Within r2SCAN+rVV10, a loss peak (mostly the Ge-H stretch of GeH bonded to three Ge) in the infrared difference spectrum (after less before, reacting groups only, field normal to the surface, 20 cm-1 line width) of the step Ge-H* + HfCl4 → Ge-Cl* + HfHCl3 on Ge(100)-(2×1), with one H on each dimer atom (1.3 nm² cell) (remark: not checked against measurements; this method's intensities are noisy on Si and Ge, and weak ones by twofold or more; the product may have lower forms) is found to have an IR band strength lost per cell, taken as that of one line with the same peak amplitude of 28 km/mol.

Zn-site Li in InGaZnO4 [P2/m, monoclinic] (cation-ordered structure, total magnetic moment 1 μB for q = 0 and 0 μB for q = -1) was studied in HISS (remark: from an extrapolated curve; such values missed their lab check), where its Franck–Condon shift dFC in charge state 0, from the geometry of charge state -1 equals 1.58 eV and its Huang-Rhys parameter for charge state 0, from the relaxed geometry of charge state -1 equals 53.

Within r2SCAN+rVV10, ML GeSe (structure type: SnS) (under -4% biaxial strain, homogeneous polarization switching with fixed lattice constants) (remark: not checked against measurements; the gap closes away from the polar form, so it's sensitive to the k-mesh) is found to have a polarization switching barrier of 276.05 meV per 4-atom cell.

Within harmonic transition-state theory on RPBE//rev-vdW-DF2, CH3C(CH)N(a) → CH3C(C)N(a) + H(a) on the Al-terminated (110) face of Al3Ta (remark: no saddle, as the path falls straight to the products) is found to have a log10 kf(200 °C) in s⁻¹ of -4.6, a log10 kf(300 °C) in s⁻¹ of -1.7, a log10 kf(400 °C) in s⁻¹ of 0.3 and a 300 °C reverse rate constant per site at unit coverages, log10(k/s⁻¹) of 2.6.

An O atom (neighbours Ga at 1.85 Å (which has 4 O), Ga at 1.96 Å (4 O), In at 2.11 Å (6 O); 3.69 Å from the defect) at interstitial H (charge -1; as H on metal; nearest metals Zn at 1.6 Å, Ga at 1.8 Å, In at 3.1 Å, Ga at 3.2 Å and Ga at 3.2 Å) in amorphous oxide with a metal composition of In:Ga:Zn = 1:2:1 was studied in HSE06 on r2SCAN geometries (remark: such values missed their lab check; a learned potential made the glass; usually not the lowest form at this charge), where its nuclear quadrupole coupling constant C_Q of ¹⁷O equals 4.99 MHz and its asymmetry parameter η of the electric field gradient tensor equals 0.51.

gaseous SiMe3(CF3) (name: trimethyl(trifluoromethyl)silane) was studied in binary-encounter-Bethe (BEB) theory on Hartree-Fock orbitals with an ωB97M-V threshold (remark: not checked against measurements), where its peak electron-impact total ionization cross section (TICS) equals 15.3 Å² and its electron energy at the peak of the ionisation cross section equals 86 eV.

Within HSE06+D3(BJ)//r2SCAN+rVV10, Ir_2 supported on α-cristobalite SiO2(101) with Si-CH3 groups at a coverage of 4.9 nm⁻² (lowest-lying isomer found, unreacted with the support) (remark: the same calculation in r2SCAN+rVV10 missed its lab check; rests on an intact structure that is metastable against reacting with the surface) is found to have a binding energy per atom relative to isolated adatoms (positive = bound) of 1.74 eV, an E_detach (one atom to an isolated adatom) of 3.48 eV and a cohesive energy per atom of the adsorbed cluster, including its bonding to the surface, vs. free atoms (positive = bound) of 2.31 eV.

Ti-site Co in cubic SrTiO3 [Pm-3m, cubic] was studied in HSE (remark: the carriers may be the host's own; a charge may not be stable; this method missed its lab check), where its most positive stable charge state equals 3 e.

Within transition-state theory on ωB97M-V//r2SCAN+rVV10, HCOOH adsorbed on amorphous Al2O3 with 7.2 OH/nm² (lateral cell area 1.11 nm², under 10 Pa of gas) (remark: not checked against measurements; includes a surface proton's move; one patch of a glass that a learned potential made; the slab has a lower form) is found to have a base-10 logarithm of the equilibrium fractional coverage of the intact adsorbate at 250 °C, without reactions of -1.8.

Within LDA on r2SCAN+rVV10 geometries, a free-standing Hf0.5Zr0.5O2 slab (parent phase: polar orthorhombic Pca21, orientation: (111), cation layers: 8) (polarization along c, alternating Hf and Zr planes, 4 O per 45 Å² cell on each surface replaced by 2 F each) (remark: not checked against measurements; includes the effect of the field from its faces' net charge) is found to have an excess energy normalised to surface area, averaged over both sides, taking the crystal and free HF and H2O at 0 K as zero of -0.848 J/m², an energy measured from bulk monoclinic (P21/c) and reservoirs of free HF and H2O at 0 K of -106.8 meV per cation and a substitution energy per O replaced with 2 F, relative to the clean slab, with HF as reactant and H2O as by-product (negative if exothermic) of -1.793 eV.

Within rev-vdW-DF2//r2SCAN+rVV10, the removal of one surface atom as MoF4(g) on Mo(110) + 21.5 F/nm² (adsorbed on the bare surface) (0.84 nm² slab cell) (remark: not checked against measurements; a rebuilt layer, which a real surface needn't reach; an upper bound) is found to have a ΔE_rem (minimum over sites found, any ligands supplied by the surface) of 2.14 eV.

the gas-phase ion-pair formation e⁻ + ZrCl3(NMe2) → ZrCl2(NMe2)⁺ + Cl⁻ + e⁻ was studied in r2SCAN-D4//ωB97X-D3(BJ) (remark: not checked against measurements), where its thermochemical threshold at 0 K equals 8.22 eV.